With GFN1-xTB (tight binding), we obtain for osbornite (titanium(III) nitride) (uniaxial strain ε = +0.75% along [110]) an energy relative to the unstrained cell of 0.479 meV/atom and a uniaxial stress, positive in tension of 1.974 GPa. With vdW-DF-cx, we obtain for SnSSe (#164) (biaxially strained by -1.6% in the (0001) plane) an energy relative to the unstrained cell of 4.964 meV/atom and a mean in-plane stress, positive in tension of -2.057 GPa. With MACE-MPA-0 (machine-learned potential), we obtain for FeCoB2 (#11) (uniaxial strain ε = +3% along [001]) an energy relative to the unstrained cell of 4.828 meV/atom and a uniaxial stress, positive in tension of 6.423 GPa. With PET-OMat-S (machine-learned potential), we obtain for TaCo2 (Fd-3m) (-0.5% biaxial strain in the (111) plane) an energy relative to the unstrained cell of 0.834 meV/atom and a mean in-plane stress, positive in tension of -2.177 GPa.